Computed values

compound	symmetry	system	method	result
Zn₂CdSTe₂	P3m1, no. 156	-	HSE06	heat of formation -0.7 eV atom⁻¹
AgCaF₃ (112̄0) surface	R3c, no. 161	film thickness 8.9 Å	HSE06	E_vac − E_CBM 2.9 eV